{"formula": "cubic tricobalt tetraselenide", "case": "double counting: fixed, kelvin: 600", "xc": "PBEsol+DMFT at 600 K with a fixed double counting, paramagnetic", "mass enhancement by DMFT": 2.2, "electronic heat capacity coefficient γ by DMFT, per formula unit [mJ/(mol K²)]": 25.3, "paramagnet's largest lasting local moment along one axis by DMFT [μB]": 1.2, "largest instantaneous local moment along one axis by DMFT [μB]": 1.77}
{"formula": "Co1 I1 Te1", "sg": "Pmmn", "xc": "PBEsol+DMFT at 600 K, paramagnetic", "mass enhancement by DMFT": 1.5, "electronic heat capacity coefficient γ by DMFT, per formula unit [mJ/(mol K²)]": 3.9, "largest instantaneous local moment along one axis by DMFT [μB]": 1.36, "paramagnet's largest lasting local moment along one axis by DMFT [μB]": 0.2, "paramagnet's gap by DMFT [eV]": 0.0}
{"formula": "Ca1 Cu3 O12 Rh4", "sg": "Im-3", "xc": "PBEsol+DMFT at 600 K, paramagnetic", "mass enhancement by DMFT": 1.3, "electronic heat capacity coefficient γ by DMFT, per formula unit [mJ/(mol K²)]": 47.1, "largest instantaneous local moment along one axis by DMFT [μB]": 1.27, "paramagnet's largest lasting local moment along one axis by DMFT [μB]": 0.2, "paramagnet's gap by DMFT [eV]": 0.0}
{"formula": "Fe2 N4 Na3", "sg": "P-1", "xc": "PBEsol+DMFT at 600 K, paramagnetic", "mass enhancement by DMFT": 1.8, "electronic heat capacity coefficient γ by DMFT, per formula unit [mJ/(mol K²)]": 30.8, "largest instantaneous local moment along one axis by DMFT [μB]": 2.05, "paramagnet's largest lasting local moment along one axis by DMFT [μB]": 1.0, "paramagnet's gap by DMFT [eV]": 0.0}
{"formula": "Cu3 O5 Sr2", "sg": "Cmmm", "case": "double counting: fixed, kelvin: 600", "xc": "PBEsol+DMFT at 600 K with a fixed double counting, paramagnetic", "mass enhancement by DMFT": 3.3, "electronic heat capacity coefficient γ by DMFT, per formula unit [mJ/(mol K²)]": 32.6, "paramagnet's largest lasting local moment along one axis by DMFT [μB]": 0.5, "largest instantaneous local moment along one axis by DMFT [μB]": 0.85}
{"formula": "SrLaTiO4", "sg": "P4/nmm", "xc": "PBEsol+DMFT at 600 K, paramagnetic", "mass enhancement by DMFT": 2.1, "electronic heat capacity coefficient γ by DMFT, per formula unit [mJ/(mol K²)]": 21.1, "largest instantaneous local moment along one axis by DMFT [μB]": 1.31, "paramagnet's largest lasting local moment along one axis by DMFT [μB]": 0.5, "paramagnet's gap by DMFT [eV]": 0.0}
{"formula": "CsK2Cu2Cl7", "sg": "Ccce", "case": "double counting: fixed, kelvin: 600", "xc": "PBEsol+DMFT at 600 K with a fixed double counting, paramagnetic", "mass enhancement by DMFT": 1.4, "electronic heat capacity coefficient γ by DMFT, per formula unit [mJ/(mol K²)]": 9.2, "paramagnet's largest lasting local moment along one axis by DMFT [μB]": 0.2, "largest instantaneous local moment along one axis by DMFT [μB]": 0.69}
{"formula": "Y2CuO4", "sg": "I4/mmm", "case": "double counting: fixed, kelvin: 600", "xc": "PBEsol+DMFT at 600 K with a fixed double counting, paramagnetic", "mass enhancement by DMFT": 2.2, "electronic heat capacity coefficient γ by DMFT, per formula unit [mJ/(mol K²)]": 3.9, "paramagnet's largest lasting local moment along one axis by DMFT [μB]": 0.2, "largest instantaneous local moment along one axis by DMFT [μB]": 0.80}
{"formula": "La1 O6 Sr1 Ti2", "sg": "I-42m", "xc": "PBEsol+DMFT at 600 K, paramagnetic", "mass enhancement by DMFT": 1.4, "electronic heat capacity coefficient γ by DMFT, per formula unit [mJ/(mol K²)]": 11.8, "largest instantaneous local moment along one axis by DMFT [μB]": 1.26, "paramagnet's largest lasting local moment along one axis by DMFT [μB]": 0.2, "paramagnet's gap by DMFT [eV]": 0.0}